Calculated properties

formula	space group	theory	remark	result
Au4W	No. 166	DFT (r2SCAN)	-	near-Fermi-level density of states (DOS, window half-width ≈ 0.2 eV) 0.488 states/eV per atom
HgCd3Sb4As4	No. 160	DFT (PBEsol)	-	density 7.502 g/cm³; mean nearest-neighbour distance 2.803 Å; a-axis length 7.706 Å; cell length c 17.10 Å; Hg–neighbour distance averaged over the 6 closest atoms 3.022 Å; Cd–neighbour distance averaged over the 6 closest atoms 3.008 Å
Ba4SrO5	I4/m	DFT (r2SCAN)	without LO-TO splitting	ω_max(Γ) 309 1/cm
TaMoSi2	Pmm2	WC	-	near-Fermi-level density of states (DOS, window half-width ≈ 0.2 eV) 0.547 states/eV per atom; Fermi velocity averaged over the Fermi surface 4.764 10⁵ m/s